Simulation summary

Crystal	Case	Method	Remark	Result
OH-terminated amorphous SiO2 (4.1 OH nm⁻²)	reaction O-H* + SiMe3(NEt2) → O-SiMe3* + HNEt2 (SiMe3(NEt2) = (diethylamino)trimethylsilane), supercell area 1.45 nm², p_gas = 10 Pa	transition-state theory on r2SCAN+rVV10	this method missed its lab check on sticking probabilities; one patch of a glass that a learned potential made; the adsorbed and transition states count from slightly different forms of the surface; the reference surface relaxed to a lower form; the slab has a lower form	lg(r_net / s⁻¹) per site, competing pathways excluded, T = 150 °C 2.9; lg(r_net / s⁻¹) per site, competing pathways excluded, T = 250 °C 1.8; lg(r_net / s⁻¹) per site, competing pathways excluded, T = 350 °C 1.0; lg(r_net / s⁻¹) per site, competing pathways excluded, T = 450 °C 0.4
bare tungsten(110)	reaction RuCp2 → C10H9Ru* + H* (by C-H scission; RuCp2 = bis(cyclopentadienyl)ruthenium), supercell area 1.13 nm², p_gas = 10 Pa	transition-state theory on rev-vdW-DF2//r2SCAN+rVV10	this method missed its lab check on sticking probabilities; crowded by its periodic images; the adsorbed molecule has a nearly broken bond; with estimated vibrations	lg(r_net / s⁻¹) per site, competing pathways excluded, T = 150 °C 4.2; lg(r_net / s⁻¹) per site, competing pathways excluded, T = 250 °C 4.2; lg(r_net / s⁻¹) per site, competing pathways excluded, T = 350 °C 4.1; lg(r_net / s⁻¹) per site, competing pathways excluded, T = 450 °C 4.1
bare ruthenium(0001)	reaction Hf(NMe2)4 → Hf(NMe2)3* + NMe2* (Hf(NMe2)4 = tetrakis(dimethylamido)hafnium) at a full inhibitor layer of ethanol (bound by EtOH → C2H5O* + ½ H2; 5.7 per nm²), supercell area 1.57 nm², p_gas = 10 Pa	transition-state theory on r2SCAN+rVV10	not checked against measurements; from a constrained structure, not a true saddle; the final products' energy is unknown; the inhibitors move aside, over an unknown barrier; with estimated vibrations	lg(r_net / s⁻¹) per site, competing pathways excluded, T = 150 °C -29.3; lg(r_net / s⁻¹) per site, competing pathways excluded, T = 250 °C -25.0; lg(r_net / s⁻¹) per site, competing pathways excluded, T = 350 °C -22.0
amorphous Si3N4 surface with 4.3 NH2 nm⁻² and 4.3 NH nm⁻²	reaction [C3H4F3S]* + MoCl5 → Cl* + [C3H4F3S]MoCl4 at a full inhibitor layer of CF3C2H4SH (bound by CF3C2H4SH + NH2* → C3H4SF3* + NH3; 3.4 per nm²), less one molecule per cell,, supercell area 1.16 nm², p_gas = 10 Pa	transition-state theory on HSE06-D3(BJ)//r2SCAN+rVV10	not checked against measurements; its edge-sharing tetrahedra may be unusually reactive; one patch of a glass that a learned potential made; the reference layer relaxed to a lower form; the slab has a lower form; with estimated vibrations	lg(r_net / s⁻¹) per site, competing pathways excluded, T = 250 °C -2.4; lg(r_net / s⁻¹) per site, competing pathways excluded, T = 400 °C -2.2; lg(r_net / s⁻¹) per site, competing pathways excluded, T = 550 °C -2.0
amorphous Al2O3 with 7.2 OH per nm²	reaction O-H* + Hf(MeCp)2Me(OMe) → O-Hf(MeCp)2(OMe)* + CH4 (Hf(MeCp)2Me(OMe) = methoxo(methyl)bis(methylcyclopentadienyl)hafnium), 2.22 nm² cell, gas at 10 Pa	transition-state theory on HSE06-D3(BJ)//r2SCAN+rVV10	r2SCAN+rVV10 missed its lab check on sticking probabilities; includes a rearrangement of the surface; one patch of a glass that a learned potential made; the slab has a lower form	lg(r_net / s⁻¹) per site, competing pathways excluded, T = 150 °C 3.6; lg(r_net / s⁻¹) per site, competing pathways excluded, T = 250 °C 2.0; lg(r_net / s⁻¹) per site, competing pathways excluded, T = 350 °C 0.8; lg(r_net / s⁻¹) per site, competing pathways excluded, T = 450 °C 0.0
TiN(100) (clean surface)	reaction BuCCH → C6H9* + H* (by C-H scission, on the surface's metal atoms; BuCCH = 1-hexyne), supercell area 1.16 nm², p_gas = 10 Pa	transition-state theory on rev-vdW-DF2//r2SCAN+rVV10	this method missed its lab check on sticking probabilities; assumes that the H is carried off	lg(r_net / s⁻¹) per site, competing pathways excluded, T = 150 °C -3.3; lg(r_net / s⁻¹) per site, competing pathways excluded, T = 250 °C -2.9; lg(r_net / s⁻¹) per site, competing pathways excluded, T = 350 °C -2.5; lg(r_net / s⁻¹) per site, competing pathways excluded, T = 450 °C -2.2
bare copper(111)	reaction [Cl]* + Hf(NMe2)4 → NMe2* + [Cl]Hf(NMe2)3 (Hf(NMe2)4 = tetrakis(dimethylamido)hafnium) at a full inhibitor layer of trichloro(propyl)silane (bound by Si(nPr)Cl3 → SiC3H7Cl2* + Cl*; 2.0 per nm²), supercell area 1.48 nm², p_gas = 10 Pa	transition-state theory on r2SCAN+rVV10	not checked against measurements; from a constrained structure, not a true saddle; the separated products may be too high; with estimated vibrations	lg(r_net / s⁻¹) per site, competing pathways excluded, T = 150 °C -9.8; lg(r_net / s⁻¹) per site, competing pathways excluded, T = 250 °C -8.9; lg(r_net / s⁻¹) per site, competing pathways excluded, T = 350 °C -8.3
OH-terminated amorphous HfO2 (6.7 OH nm⁻²)	reaction [C4H9O3P]H* + Hf(NEtMe)4 → [C4H9O3P]Hf(NEtMe)3* + HNEtMe (Hf(NEtMe)4 = tetrakis(ethylmethylamido)hafnium) at a full inhibitor layer of butylphosphonic acid (bound by BuPO3H2 + OH* → PC4H10O3* + H2O; 3.3 per nm²), less one molecule per cell,, supercell area 1.19 nm², p_gas = 10 Pa	transition-state theory on ωB97M-V//r2SCAN+rVV10	not checked against measurements; an unconfirmed saddle; one patch of a glass that a learned potential made; other bonds change too; the separated products may be too high; with estimated vibrations	lg(r_net / s⁻¹) per site, competing pathways excluded, T = 150 °C 2.7; lg(r_net / s⁻¹) per site, competing pathways excluded, T = 250 °C 1.7; lg(r_net / s⁻¹) per site, competing pathways excluded, T = 350 °C 0.6
NH2/NH3-terminated AlN(0001) (75%/25% of top-layer Al sites) after N-H* + MoO2Cl2 → N-MoO2Cl* + HCl	reaction MoO2Cl* + H2 → MoHOCl(OH)*, supercell area 1.00 nm², p_gas = 10 Pa	transition-state theory on optB88-vdW//r2SCAN+rVV10	not checked against measurements; the polar slab has an unscreened field; the precursor's own reaction is doubtful; the product can fall back, so it assumes a further step that takes 1 s; the reference surface relaxed to a lower form; with estimated vibrations	lg(r_net / s⁻¹) per site, competing pathways excluded, T = 150 °C -23.4; lg(r_net / s⁻¹) per site, competing pathways excluded, T = 250 °C -21.3; lg(r_net / s⁻¹) per site, competing pathways excluded, T = 350 °C -19.9; lg(r_net / s⁻¹) per site, competing pathways excluded, T = 450 °C -18.9
amorphous WO3 with 4.1 OH/nm² (model of the native oxide on W)	reaction O-H* + Hf(OtBu)4 → O-Hf(OtBu)3* + tBuOH (Hf(OtBu)4 = tetrakis(tert-butoxo)hafnium), supercell area 1.46 nm², p_gas = 10 Pa	transition-state theory on optB88-vdW//r2SCAN+rVV10	r2SCAN+rVV10 missed its lab check on sticking probabilities; an upper limit; no saddle was found; one patch of a glass that a learned potential made	lg(r_net / s⁻¹) per site, competing pathways excluded, T = 150 °C 4.1; lg(r_net / s⁻¹) per site, competing pathways excluded, T = 250 °C 4.0; lg(r_net / s⁻¹) per site, competing pathways excluded, T = 350 °C 4.0; lg(r_net / s⁻¹) per site, competing pathways excluded, T = 450 °C 4.0
bare platinum(111)	reaction MoCl5 → MoCl4* + Cl* at a full inhibitor layer of trimethoxy(propyl)silane (bound by Si(nPr)(OMe)3 → SiC6H15O3* + ½ H2; 1.8 per nm²), supercell area 1.67 nm², p_gas = 10 Pa	transition-state theory on rev-vdW-DF2//r2SCAN+rVV10	not checked against measurements; from a constrained structure, not a true saddle; its electronic state is in doubt; the adsorbed precursor is ionized, so this holds only at about one per cell; the inhibitors move aside, over an unknown barrier; the product can fall back, so it assumes a further step that takes 1 s; the rate leaves out the wait in a deeper state, so may be far too fast; the top may be a constrained point on the way into the layer; with estimated vibrations	lg(r_net / s⁻¹) per site, competing pathways excluded, T = 250 °C 0.9; lg(r_net / s⁻¹) per site, competing pathways excluded, T = 400 °C -2.3; lg(r_net / s⁻¹) per site, competing pathways excluded, T = 550 °C -4.4
bare Mo(110)	reaction [C6H5N]H* + SiH3(NiPr2) → [C6H5N]SiH3* + HNiPr2 (SiH3(NiPr2) = (diisopropylamino)silane) at a full inhibitor layer of aniline (bound by aniline → C6H6N* + ½ H2; 2.6 per nm²), 1.54 nm² cell, gas at 10 Pa	transition-state theory on rev-vdW-DF2//r2SCAN+rVV10	not checked against measurements; an unconfirmed saddle; with estimated vibrations	lg(r_net / s⁻¹) per site, competing pathways excluded, T = 150 °C -16.8; lg(r_net / s⁻¹) per site, competing pathways excluded, T = 250 °C -14.0; lg(r_net / s⁻¹) per site, competing pathways excluded, T = 350 °C -11.9
OH-covered Cu2O(100) (5.6 bridging OH per nm²), a model for native Cu oxide	reaction Hf(NMe2)4 → Hf(NMe2)3* + NMe2* (Hf(NMe2)4 = tetrakis(dimethylamido)hafnium) at a full inhibitor layer of ethanol (bound by EtOH + OH* → C2H5O* + H2O; 5.6 per nm²), less one molecule per cell,, supercell area 1.43 nm², p_gas = 10 Pa	transition-state theory on optB88-vdW//r2SCAN+rVV10	not checked against measurements; an unconfirmed saddle; other bonds change too; the product can fall back, so it assumes a further step that takes 1 s; with estimated vibrations	lg(r_net / s⁻¹) per site, competing pathways excluded, T = 150 °C -25.0; lg(r_net / s⁻¹) per site, competing pathways excluded, T = 250 °C -24.0; lg(r_net / s⁻¹) per site, competing pathways excluded, T = 350 °C -23.2
bare cobalt(0001)	reaction [C2H3O2]* + MoO2Cl2 → Cl* + [C2H3O2]MoO2Cl* at a full inhibitor layer of acetic acid (bound by AcOH → C2H3O2* + ½ H2; 6.8 per nm²), less one molecule per cell,, supercell area 1.47 nm², p_gas = 10 Pa	transition-state theory on r2SCAN+rVV10	not checked against measurements; a lower path may exist; from a constrained structure, not a true saddle; the product can fall back, so it assumes a further step that takes 1 s; the top may be a constrained point on the way into the layer; with estimated vibrations	lg(r_net / s⁻¹) per site, competing pathways excluded, T = 250 °C -3.3; lg(r_net / s⁻¹) per site, competing pathways excluded, T = 400 °C -4.0; lg(r_net / s⁻¹) per site, competing pathways excluded, T = 550 °C -5.7
OH-terminated amorphous Ta2O5 (4.7 OH nm⁻²)	reaction RuCp2 → Ru(C5H5)* + C5H5* (RuCp2 = bis(cyclopentadienyl)ruthenium), supercell area 1.27 nm², p_gas = 10 Pa	transition-state theory on rev-vdW-DF2//r2SCAN+rVV10	this method missed its lab check on sticking probabilities; one patch of a glass that a learned potential made; the product can fall back, so it assumes a further step that takes 1 s; the saddle may be that of another motion; the slab has a lower form; with estimated vibrations	lg(r_net / s⁻¹) per site, competing pathways excluded, T = 150 °C -27.9; lg(r_net / s⁻¹) per site, competing pathways excluded, T = 250 °C -25.2; lg(r_net / s⁻¹) per site, competing pathways excluded, T = 350 °C -23.4; lg(r_net / s⁻¹) per site, competing pathways excluded, T = 450 °C -22.0
amorphous MoO3 with 4.1 OH/nm² (model of the native oxide on Mo)	reaction SiMe2(NMe2)2 → SiMe2(NMe2)* + NMe2* (SiMe2(NMe2)2 = bis(dimethylamino)dimethylsilane), supercell area 1.46 nm², p_gas = 10 Pa	transition-state theory on optB88-vdW//r2SCAN+rVV10	r2SCAN+rVV10 missed its lab check on sticking probabilities; a structure isn't fully relaxed; an electron probably moves on adsorption; one patch of a glass that a learned potential made; the adsorbed molecule is an ion; the product can fall back, so it assumes a further step that takes 1 s; with estimated vibrations	lg(r_net / s⁻¹) per site, competing pathways excluded, T = 150 °C -2.8; lg(r_net / s⁻¹) per site, competing pathways excluded, T = 250 °C -1.8; lg(r_net / s⁻¹) per site, competing pathways excluded, T = 350 °C -2.3; lg(r_net / s⁻¹) per site, competing pathways excluded, T = 450 °C -3.9